Simulation summary

When rhombohedral RbSbSn (R3m, No. 160) is calculated with HSE12, the mean electron mass is 0.09 m_e.